Simulation summary

At the MACE-MPA-0 (machine-learned potential) level, Zn<sub>4</sub>CdMgO<sub>6</sub> (P3, No. 143) (-1.5% (0001) biaxial strain) shows a volume of 12.8 Å³ per atom.